Calculations on Sc3RuAl3Ge2 (space group P-62m, No. 189) with r²SCAN yield a wavelength of the reflectance dip of 550 nm and a reflectance at the dip of 44 %.
Calculations on Ba2AuSn3 (space group Fmmm) with r²SCAN yield a R(450 nm) of 39 %, a R(550 nm) of 45 %, a R(633 nm) of 48 % and a R(650 nm) of 48 %.